We ran rVV10 on nitrogen dioxide (Im-3, no. 204) (at 4 GPa) and found that its lowest Γ-point phonon frequency excluding acoustic modes (imaginary reported as negative) is 89.01 cm^-1.
When InGa4SbP4 (Cm) is calculated with r²SCAN (remark: doubtful), the conduction-band effective mass is 0.10 m0.
We ran SevenNet-l3i5 (machine-learned potential) on I2LiO6Rb (Pm, no. 6) and found that its Voigt–Reuss–Hill shear modulus is 7.22 GPa, its VRH Young's modulus is 17.35 GPa, its Poisson's ratio (Hill) is 0.203, its vL (polycrystal) is 2.331 km/s, its polycrystalline shear wave velocity is 1.423 km/s and its elastic Debye temperature θD is 170.7 K.
We ran GGA-PBEsol on Ta2ZrSi6 (C222) and found that its electronic density of states near the Fermi level (within about 0.2 eV) is 0.213 states/eV per atom, its Voigt–Reuss–Hill shear modulus is 140.5 GPa, its VRH Young's modulus is 333.6 GPa, its Poisson's ratio (Hill) is 0.187, its vL (polycrystal) is 6.880 km/s and its polycrystalline shear wave velocity is 4.267 km/s.